Crystal	Symmetry	System	Method	Remark	Result
Ir3 Ni1 Zn4	Im-3m, #229	-	r²SCAN	-	ΔH_f -0.21 eV atom⁻¹
Al2 N1 Ti2	R-3m, #166	-	r²SCAN	-	bulk modulus B 143 GPa
As1 Cu3 Se4 Si2	Cm, #8	-	HSE06	-	calculated E_g^dir 0.46 eV; bandgap calculated with spin–orbit coupling (SOC) 0.40 eV; density 5.05 g/cm³; energy relative to competing phases 13 meV/atom
Sb1 Te5	C2221, #20	-	r2SCAN+D4	-	net magnetic moment μ 0.00 μB/atom
Al13 Li12 O26	P1, #1	(1-11) slab	r²SCAN	-	surface energy σ 1.47 J/m2
C1 Hf23 N16 O23 U1	Pm, #6	-	r2SCANh	-	ΔH_f -2.88 eV atom⁻¹
Bi2 C2 Ti3	R-3m, #166	-	r²SCAN	-	density 8.06 g/cm³; cohesive energy 5.52 eV atom⁻¹; electronic DOS g(E_F) 0.357 per eV per atom
Mn1 O10 Ti4	I41/a, #88	-	r2SCAN+U	-	net magnetic moment μ 0.00 μB/atom
Cu1 Li1 Lu2 Se4	Pmc21, #26	-	r²SCAN	-	ΔH_f -1.60 eV atom⁻¹
Ge1 Mn6	P21/m, #11	-	r²SCAN	-	density 6.55 g/cm³; energy relative to competing phases 38 meV/atom; cohesive energy 3.38 eV atom⁻¹; electronic DOS g(E_F) 0.72 per eV per atom
HfGe	Fm-3m	-	r²SCAN	-	average vacancy-set energy 2.88 eV
P1 Zr1	Fm-3m, #225	-	r2SCAN+rVV10	-	bulk modulus B 145 GPa
In1 Rh1 Tm4	F-43m, #216	-	r²SCAN	4f moments left out	net magnetic moment μ 0.00 μB/atom
Ti4Ta2Sn3C4	P63/mmc	-	r²SCAN	-	cell volume per atom 14.4 Å³/atom
Al1 Ca1 Li1 N2	P-1, #2	-	r²SCAN	-	bulk modulus B 118 GPa
Ga4 Sn3 Ti10	Pmma, #51	-	r²SCAN	the magnetic order is undecided	maximum local magnetic moment 0.60 Bohr magnetons; saturation magnetization 0.00 T; abs((N_↑ − N_↓)/(N_↑ + N_↓)) at E_F 0.00 %; energy advantage of parallel spin alignment over the best alternative arrangement -3 meV per magnetic atom
Al1 Ga1 N2	P3m1, #156	F on the N site (FN)	the study of a defect (r2SCAN, against HSE06's band edges)	-	defect formation energy for a midgap Fermi level, minimized over the allowed atomic chemical potentials 2.29 eV
Co1 Ni4 Sc4 Si1	P4/m, #83	-	r²SCAN	-	G-modulus 44.6 GPa; Young's modulus E 119 GPa
Ge1 Pd2 Si1	Pmc21, #26	-	r²SCAN	-	ΔH_f -0.45 eV atom⁻¹
NiCu2	Immm	-	r²SCAN	-	cell volume per atom 11.0 Å³/atom
Mg2 N5 Nb3	C2/m, #12	-	r²SCAN	-	ΔH_f -1.26 eV atom⁻¹
Al1 Mn2 W1	Fm-3m, #225	-	r²SCAN	-	ΔH_f -0.08 eV atom⁻¹
Co2GeSb3	Pm	-	r²SCAN	-	density 8.10 g/cm³; energy relative to competing phases 117 meV/atom; cohesive energy 3.49 eV atom⁻¹; electronic DOS g(E_F) 0.13 per eV per atom
Co4 Mn2 Sb3 Ti1	P42/nmc, #137	neutral vacancy on the Co sublattice (VCo), Co-rich	r²SCAN	-	energy of formation 0.23 eV